Compound & Case & Method & Remark & Initial state energy (E_IS) with respect to the isolated neutral DB, gaseous H₂ and a hole at the Al₀.₂₅Ga₀.₇₅N valence band edge [eV] \\
\hline
three-Ga-backed N dangling-bond trap near Si₃N₄ on polar-face Al₀.₂₅Ga₀.₇₅N & 0.9 Å into the Al0.25Ga0.75N from interface 2, the N face, (000-1), of Al0.25Ga0.75N against Si3N4, total charge +1, reaction: N-H + H on an anion → bare N + H2 & HISS & one path at one site in one model; not checked against measurements & -6.19 \\